{"formula": "RhSrF6(01-1) slab", "sg": "P-1, No. 2", "case": "top layer F, then F and F", "xc": "r²SCAN", "outer atoms move out from slab middle (F) [Å]": -0.02}
{"formula": "BiMnO(AsO4)", "sg": "P-1", "case": "(100) surface, ending in BiO over O, from the bulk band edges", "xc": "r²SCAN+U", "electron affinity [eV]": 2.29}
{"formula": "fluorite-type calcium fluoride", "case": "diffusion of interstitial tantalum, doubly positive, unpaired electrons: 1", "xc": "HSE06", "migration barrier (in all three dimensions) [eV]": 2.97}
{"formula": "Al8Mn4Gd(110) slab", "sg": "I4/mmm, No. 139", "case": "top layer half a plane of Mn, then 2 Al", "xc": "r²SCAN", "tensile surface stress averaged over directions [N/m]": 0.9}
{"formula": "Nb2SrO4", "sg": "Pbcm, No. 57", "case": "strontium vacancy defect, at the chemical potential limit most favorable to the defect", "xc": "r²SCAN with HSE06 band edges", "remark": "further charges may be stable", "formation energy with Fermi level at valence band top (charge -2) [eV]": 1.17}
{"formula": "Fe2Mn0.75V0.25Al", "sg": "I4/mmm", "case": "random alloy", "xc": "r²SCAN", "remark": "The cell didn't keep the structure that is given, since it was strained by 11%, so its values are those of a distorted form", "volume [Å³/atom]": 12.6}
{"formula": "Sc5SiTe5(20-1) slab", "sg": "C2/m, No. 12", "case": "top layer Sc3SiTe2, then Sc and, on the other side, top layer Sc, then 3 Te", "xc": "r²SCAN+rVV10", "mean surface energy [J/m²]": 0.66, "mean tensile surface stress averaged over directions [N/m]": 1.1}
{"formula": "CuBS1.25Se0.75", "sg": "I-42d", "case": "disordered solid solution", "xc": "r²SCAN", "mixing energy [meV/atom]": 12.3, "interaction parameter [eV per shared site]": 0.105, "density [g/cm³]": 4.78, "volume above Vegard's law [%]": 0.0}